formula  symmetry  case  functional  electron work function [eV]
InCu8(1 0 0)  I4/mmm, tetragonal  7.8 Å slab  HISS  4.4